| Compound | System | Theory | Remark | Result |
|---|---|---|---|---|
| WS2 (2H polytype, P63/mmc) containing 3.7×10²⁰ Te atoms per cm³ on 1% of its S lattice sites | bulk layered structure, periodically repeated neutral impurities, r2SCAN+rVV10 lattice of the pure host, spin-orbit coupling not included | TASK on r2SCAN+rVV10 geometries | not checked against measurements | E_c(0.25 of K→H) − E_CBM in the undoped host 0.022 eV; doping-induced change in the energy of the conduction valley at 0.25 of the way along K→H relative to the CBM 0.028 eV |
| 2H-WSe2 (P63/mmc) containing 2.0×10²¹ cm⁻³ substitutional Cl_Se defects (6.25% of Se sites) | bulk layered structure, periodically repeated neutral impurities, r2SCAN+rVV10 lattice of the pure host, spin-orbit coupling not included | LAK on r2SCAN+rVV10 geometries | not checked against measurements | E_c(0.25 of K→H) − E_CBM in the undoped host 0.263 eV; doping-induced change in the energy of the conduction valley at 0.25 of the way along K→H relative to the CBM 0.142 eV; depth of the valence valley at K below the valence band edge in the undoped host 0.223 eV; change in the K-point valence valley depth below the VBM due to doping -0.050 eV |
| WS2 (2H polytype, P63/mmc) containing 7.7×10²⁰ Se atoms per cm³ on 2.08% of its S lattice sites | bulk layered structure, periodically repeated neutral impurities, r2SCAN+rVV10 lattice of the pure host, spin-orbit coupling not included | HSE06 on r2SCAN+rVV10 geometries | not checked against measurements | E_c(0.25 of K→H) − E_CBM in the undoped host 0.122 eV; doping-induced change in the energy of the conduction valley at 0.25 of the way along K→H relative to the CBM 0.025 eV |
| MoSe2 (2H polytype, P63/mmc) containing 6.7×10²⁰ Hf atoms per cm³ on 4.17% of its Mo lattice sites | bulk layered structure, periodically repeated neutral impurities, r2SCAN+rVV10 lattice of the pure host, spin-orbit coupling not included | LAK on r2SCAN+rVV10 geometries | not checked against measurements; its carriers are neither clearly free nor bound | E_c(0.25 of K→H) − E_CBM in the undoped host 0.172 eV; doping-induced change in the energy of the conduction valley at 0.25 of the way along K→H relative to the CBM 0.010 eV; depth of the valence valley at K below the valence band edge in the undoped host 0.315 eV; change in the K-point valence valley depth below the VBM due to doping -0.082 eV |
| WSe2 (2H polytype, P63/mmc) containing 6.7×10²⁰ Zr atoms per cm³ on 4.17% of its W lattice sites | bulk layered structure, periodically repeated neutral impurities, r2SCAN+rVV10 lattice of the pure host, spin-orbit coupling not included | LAK on r2SCAN+rVV10 geometries | not checked against measurements | E_c(0.25 of K→H) − E_CBM in the undoped host 0.262 eV; doping-induced change in the energy of the conduction valley at 0.25 of the way along K→H relative to the CBM 0.022 eV; depth of the valence valley at K below the valence band edge in the undoped host 0.222 eV; change in the K-point valence valley depth below the VBM due to doping -0.038 eV |
| WSe2 (2H polytype, P63/mmc) containing 6.7×10²⁰ Ge atoms per cm³ on 2.08% of its Se lattice sites | bulk layered structure, periodically repeated neutral impurities, r2SCAN+rVV10 lattice of the pure host, spin-orbit coupling not included | LAK on r2SCAN+rVV10 geometries | not checked against measurements | E_c(0.25 of K→H) − E_CBM in the undoped host 0.263 eV; doping-induced change in the energy of the conduction valley at 0.25 of the way along K→H relative to the CBM -0.010 eV; depth of the valence valley at K below the valence band edge in the undoped host 0.222 eV |
| 2H-WS2 (P63/mmc) with Ge on 2.08% of the S sites (7.7×10²⁰ cm⁻³) | bulk layered crystal, periodic array of neutral dopants, at the undoped r2SCAN+rVV10 lattice, site symmetry 3m, no spin-orbit coupling | LAK on r2SCAN+rVV10 geometries | not checked against measurements; another form is close in energy, and other methods may prefer it | E_c(0.25 of K→H) − E_CBM in the undoped host 0.164 eV; doping-induced change in the energy of the conduction valley at 0.25 of the way along K→H relative to the CBM 0.027 eV |